* FeCo3 [P2_1/m]: r2SCAN Fe 3d PDOS at E_F (states/eV/Fe atom) 0.44, Co 3d PDOS at E_F (states/eV/Co atom) 0.74
* Nb4CoRu5 [C2/m]: r2SCAN Nb 4d PDOS at E_F (states/eV/Nb atom) 0.33, Co 3d PDOS at E_F (states/eV/Co atom) 0.36, Ru 4d PDOS at E_F (states/eV/Ru atom) 0.38
* Rh2PdCu9 [P4/mmm]: r2SCAN Rh 4d PDOS at E_F (states/eV/Rh atom) 1.67, Pd 4d PDOS at E_F (states/eV/Pd atom) 0.29, Cu 3d PDOS at E_F (states/eV/Cu atom) 0.32
* Ca2Pd3PtSn4 [P-4m2]: r2SCAN Ca 3d PDOS at E_F (states/eV/Ca atom) 0.34, Pd 4d PDOS at E_F (states/eV/Pd atom) 0.22, Pt 5d PDOS at E_F (states/eV/Pt atom) 0.34, Sn 5s PDOS at E_F (states/eV/Sn atom) 0.053, Sn 5p PDOS at E_F (states/eV/Sn atom) 0.47